C4H6O3N2 in P212121 was studied in r²SCAN+D4, where its lowest optical vibration at Γ equals 53 cm⁻¹ and its highest vibration at Γ, with the longitudinal shift equals 3208 cm⁻¹.
CaCo2O4 in I41/a was studied in r²SCAN+U, where its lowest optical vibration at Γ equals 140 cm⁻¹.
Within DFT (r2SCAN), La2SnO2 in I4/mmm is found to have a lowest optical vibration at Γ of 65 cm⁻¹ and a highest vibration at Γ, without the longitudinal shift of 450 cm⁻¹.
Within r²SCAN+U, normal spinel cobalt gallate is found to have a lowest optical vibration at Γ of 134 cm⁻¹.
Within DFT (r2SCAN), GaIr2O6 in P42/mnm is found to have a lowest optical vibration at Γ of 120 cm⁻¹ and a highest vibration at Γ, without the longitudinal shift of 796 cm⁻¹.
Within r²SCAN+rVV10, Mg3(BO3)(OH)2F in P21/m is found to have a lowest optical vibration at Γ of 130 cm⁻¹ and a highest vibration at Γ, with the longitudinal shift of 3838 cm⁻¹.